Calculated properties

compound  symmetry  system  functional  net spin magnetic moment per cell [Bohr magnetons]  largest atomic spin magnetic moment [Bohr magnetons]
monoclinic MgV2P2O10  C2/m  aluminum at the vanadium position, substitution level 1/6  BEEF-vdW  4  0.981